Calculated properties

1. SrSi2(001) slab (P4132), film thickness 4.9 Å: r2SCAN ⟨dNN⟩ 2.610 angstrom, film thickness (nucleus to nucleus) 3.500 angstrom, closest atom–atom distance 2.323 angstrom
2. CaBe2Ge2(100) slab (P4/nmm), film thickness 4.0 Å: PBE ⟨dNN⟩ 2.406 angstrom, film thickness (nucleus to nucleus) 2.419 angstrom, closest atom–atom distance 2.234 angstrom
3. Mg3Zn2O5(110) slab (I4/mmm), film thickness 6.4 Å: PBEsol ⟨dNN⟩ 2.098 angstrom, film thickness (nucleus to nucleus) 4.332 angstrom, closest atom–atom distance 2.078 angstrom
4. WGeSi(100) slab (Cmmm), film thickness 9.3 Å: PBE ⟨dNN⟩ 2.563 angstrom, film thickness (nucleus to nucleus) 7.469 angstrom, closest atom–atom distance 2.488 angstrom
5. InSbSeTe2 (R3m), two-dimensional structure, 2-layer: rev-vdW-DF2 ⟨dNN⟩ 2.949 angstrom, separation of the outermost nuclei along the surface normal 16.67 angstrom, average spacing between neighboring layers 9.833 angstrom
6. ferroelectric orthorhombic HfO2(100) slab, film thickness 5.2 Å: PBEsol ⟨dNN⟩ 1.993 angstrom, film thickness (nucleus to nucleus) 4.489 angstrom, closest atom–atom distance 1.987 angstrom
7. HfZrAu4(100) slab (C2/m), film thickness 8.7 Å: PBEsol ⟨dNN⟩ 2.858 angstrom, film thickness (nucleus to nucleus) 7.234 angstrom, closest atom–atom distance 2.824 angstrom
8. TiAl2, (010) thin film, thickness of about 12 Å, with substitution of the outermost Al by Ir: PBE ⟨dNN⟩ 2.686 angstrom, separation of the outermost nuclei along the surface normal 10.26 angstrom, shortest interatomic distance between a substituted site and the remainder of the film 2.577 angstrom
9. TaMoCN(11-20) slab (P3m1), film thickness 4.4 Å: PBEsol ⟨dNN⟩ 2.087 angstrom, film thickness (nucleus to nucleus) 2.806 angstrom, closest atom–atom distance 2.062 angstrom
10. Ti2N(001) slab (I41/amd), film thickness 8.7 Å: LDA ⟨dNN⟩ 2.025 angstrom, film thickness (nucleus to nucleus) 6.749 angstrom, closest atom–atom distance 1.996 angstrom
11. Sb2Se3 (Pnma), two-dimensional structure, 2-layer: PBE+D3(BJ) ⟨dNN⟩ 2.677 angstrom, separation of the outermost nuclei along the surface normal 11.23 angstrom, average spacing between neighboring layers 5.964 angstrom
12. TaAl(10-10) slab (R-3m), film thickness 5.1 Å: PBE ⟨dNN⟩ 2.723 angstrom, film thickness (nucleus to nucleus) 4.241 angstrom, closest atom–atom distance 2.673 angstrom
13. Fe2PtNi(110) slab (Pmmm), film thickness 8.6 Å: PBE ⟨dNN⟩ 2.509 angstrom, film thickness (nucleus to nucleus) 6.487 angstrom, closest atom–atom distance 2.460 angstrom
14. 1T-CrTe2, two-dimensional structure, 3-layer: rVV10 ⟨dNN⟩ 2.724 angstrom, separation of the outermost nuclei along the surface normal 15.73 angstrom, average spacing between neighboring layers 6.257 angstrom
15. L10 NiFe(110) slab, film thickness 7.1 Å: PBE ⟨dNN⟩ 2.470 angstrom, film thickness (nucleus to nucleus) 5.288 angstrom, closest atom–atom distance 2.462 angstrom
16. PbCdTe2 (R-3m), (11-20) surface, 6.7 Å film: PBE ⟨dNN⟩ 2.942 angstrom, film thickness (nucleus to nucleus) 4.576 angstrom, closest atom–atom distance 2.817 angstrom
17. ZrP2(010) slab (Pnma), film thickness 5.2 Å: PBEsol ⟨dNN⟩ 2.338 angstrom, film thickness (nucleus to nucleus) 3.874 angstrom, closest atom–atom distance 2.192 angstrom
18. InAl2P3(100) slab (Cmc21), film thickness 12.0 Å: PBE ⟨dNN⟩ 2.384 angstrom, film thickness (nucleus to nucleus) 10.54 angstrom, closest atom–atom distance 2.311 angstrom
19. WSSe (R3m), two-dimensional structure, 4-layer: PBE+D3(BJ) ⟨dNN⟩ 2.454 angstrom, separation of the outermost nuclei along the surface normal 21.97 angstrom, average spacing between neighboring layers 6.234 angstrom
20. antifluorite Mg2Ge(111) slab, film thickness 11.1 Å: PBE ⟨dNN⟩ 2.740 angstrom, film thickness (nucleus to nucleus) 8.889 angstrom, closest atom–atom distance 2.702 angstrom
21. Li2SbNbO6(010) slab (Amm2), film thickness 10.0 Å: PBEsol ⟨dNN⟩ 1.892 angstrom, film thickness (nucleus to nucleus) 9.208 angstrom, closest atom–atom distance 1.757 angstrom
22. HfTiO4(001) slab (P21), film thickness 5.1 Å: PBEsol ⟨dNN⟩ 1.886 angstrom, film thickness (nucleus to nucleus) 4.253 angstrom, closest atom–atom distance 1.851 angstrom
23. Fe2CoAu(110) slab (Pmmm), film thickness 8.5 Å: PBEsol ⟨dNN⟩ 2.457 angstrom, film thickness (nucleus to nucleus) 6.779 angstrom, closest atom–atom distance 2.347 angstrom
24. zincblende GaSb(110) slab (F-43m), film thickness 13.2 Å: PBE ⟨dNN⟩ 2.681 angstrom, film thickness (nucleus to nucleus) 11.54 angstrom, closest atom–atom distance 2.665 angstrom
25. TaMoSe3S, two-dimensional structure: r2SCAN ⟨dNN⟩ 2.488 angstrom, separation of the outermost nuclei along the surface normal 3.355 angstrom, a-axis lattice constant 3.375 angstrom, cell length b 5.848 angstrom, mean Se–neighbor distance (3 nearest neighbors) 2.570 angstrom, mean S–neighbor distance (3 nearest neighbors) 2.429 angstrom
26. Mg2Zn4S3Te3(010) slab (Cm), film thickness 6.2 Å: r2SCAN ⟨dNN⟩ 2.373 angstrom, film thickness (nucleus to nucleus) 4.935 angstrom, closest atom–atom distance 2.245 angstrom
27. NiIn4(110) slab (Ccce), film thickness 10.9 Å: PBEsol ⟨dNN⟩ 2.549 angstrom, film thickness (nucleus to nucleus) 9.076 angstrom, closest atom–atom distance 2.516 angstrom
28. TiPtSi (F-43m), (110) surface, 4.2 Å film: PBE ⟨dNN⟩ 2.440 angstrom, film thickness (nucleus to nucleus) 2.003 angstrom, closest atom–atom distance 2.413 angstrom
29. AgTlTe(010) slab (Pnma), film thickness 9.7 Å: r2SCAN ⟨dNN⟩ 2.895 angstrom, film thickness (nucleus to nucleus) 7.598 angstrom, closest atom–atom distance 2.713 angstrom
30. ZrMoN2(11-20) slab (P-6m2), film thickness 6.0 Å: PBE ⟨dNN⟩ 2.069 angstrom, film thickness (nucleus to nucleus) 4.645 angstrom, closest atom–atom distance 1.987 angstrom
31. hcp Ag (P63/mmc), (11-20) surface, 5.9 Å film: PBE ⟨dNN⟩ 2.843 angstrom, film thickness (nucleus to nucleus) 4.152 angstrom, closest atom–atom distance 2.843 angstrom
32. MnP-type PdSi (Pnma), (100) surface, 8.4 Å film: PBE ⟨dNN⟩ 2.432 angstrom, film thickness (nucleus to nucleus) 7.407 angstrom, closest atom–atom distance 2.390 angstrom